According to DD-r²SCAN, hydrogen in an interstitial position complexed with calcium incorporated on the lanthanum sublattice in rhombohedral LAO (in its lowest form at each charge) (remark: rough, as the host's stress is far from linear; the pair may not be bound; not checked against measurements) has an Ω_rel for q = -2 with E_F at the valence-band maximum of 4.8 Å³, a defect relaxation volume in charge state -2 at E_F = E_CBM of 7.5 Å³, a biaxial strain coefficient of the formation energy ((001) plane, tensile strain positive) in charge state -2, Fermi energy at the valence-band maximum of -25 meV/%, a lowest slope of formation energy vs. tensile strain among defect orientations, uniaxial stress along [100], charge -2, Fermi level at the valence band maximum of -124 meV/% and a max. dE_f/dε over orientations (uniaxial stress ∥ [100], tensile ε > 0, q = -2, E_F = E_VBM) of 56 meV/%.
According to DD-r²SCAN, hydrogen in an interstitial position complexed with aluminum incorporated on the silicon sublattice in zircon-type ZrSiO4 (in its lowest form at each charge) (remark: the pair may not be bound; not checked against measurements) has an Ω_rel for q = -2 with E_F at the valence-band maximum of 8.7 Å³, a defect relaxation volume in charge state -2 at E_F = E_CBM of 0.1 Å³, a biaxial strain coefficient of the formation energy ((001) plane, tensile strain positive) in charge state -2, Fermi energy at the valence-band maximum of -19 meV/%, a lowest slope of formation energy vs. tensile strain among defect orientations, uniaxial stress along [100], charge -2, Fermi level at the valence band maximum of -22 meV/% and a max. dE_f/dε over orientations (uniaxial stress ∥ [100], tensile ε > 0, q = -2, E_F = E_VBM) of 4 meV/%.
At the hybrid DFT (HSE06) level, tantalum incorporated on the hafnium sublattice complexed with indium incorporated on the hafnium sublattice in baddeleyite-type hafnia (in its lowest form at each charge) (remark: not checked against measurements) shows an Ω_rel for q = -1 with E_F at the valence-band maximum of 2.0 Å³ and a defect relaxation volume in charge state -1 at E_F = E_CBM of 1.9 Å³.
According to hybrid DFT (HSE06), a vacancy of Ca next to interstitial F in CaF2 [Fm-3m] (in its lowest form at each charge) (remark: not checked against measurements) has an Ω_rel for q = -1 with E_F at the valence-band maximum of 16.5 Å³, a defect relaxation volume in charge state -1 at E_F = E_CBM of 4.3 Å³, a biaxial strain coefficient of the formation energy ((001) plane, tensile strain positive) in charge state -1, Fermi energy at the valence-band maximum of -127 meV/%, a lowest slope of formation energy vs. tensile strain among defect orientations, uniaxial stress along [110], charge -1, Fermi level at the valence band maximum of -48 meV/% and a max. dE_f/dε over orientations (uniaxial stress ∥ [110], tensile ε > 0, q = -1, E_F = E_VBM) of -18 meV/%.